DFT results

AgMgSe₂ [P4/mmm] | r²SCAN (remark: metallic, and in good metals electrons carry most of the heat) | bulk-to-shear modulus ratio: 2.13 | longitudinal sound velocity vL: 4.50 km s⁻¹ | shear-wave speed cs: 2.42 km s⁻¹ | vm: 2.70 km s⁻¹ | Debye temp.: 294 K | κL,min: 0.69 W m⁻¹ K⁻¹
Zr₂MoCo [P4/mmm] | r²SCAN (remark: metallic, and in good metals electrons carry most of the heat) | bulk-to-shear modulus ratio: 2.68 | longitudinal sound velocity vL: 5.12 km s⁻¹ | shear-wave speed cs: 2.55 km s⁻¹ | vm: 2.87 km s⁻¹ | Debye temp.: 328 K | κL,min: 0.84 W m⁻¹ K⁻¹
Y₂ZnGa₉ [P4/mmm] | r²SCAN (remark: metallic, and in good metals electrons carry most of the heat) | bulk-to-shear modulus ratio: 2.13 | longitudinal sound velocity vL: 4.16 km s⁻¹ | shear-wave speed cs: 2.24 km s⁻¹ | vm: 2.50 km s⁻¹ | Debye temp.: 281 K | κL,min: 0.69 W m⁻¹ K⁻¹
Nd₂Re₃B₆ [C2/c] | r²SCAN (remark: metallic, and in good metals electrons carry most of the heat) | bulk-to-shear modulus ratio: 1.75 | longitudinal sound velocity vL: 5.99 km s⁻¹ | shear-wave speed cs: 3.41 km s⁻¹ | vm: 3.79 km s⁻¹ | Debye temp.: 487 K | κL,min: 1.3 W m⁻¹ K⁻¹